Computed values

According to HSE06+D3, monoclinic PdZrCl8 in P2, no. 3 has a theoretical least direct gap of 2.41 eV, a density of 3.18 g/cm³ and an energy above competing phases of 42 meV/atom.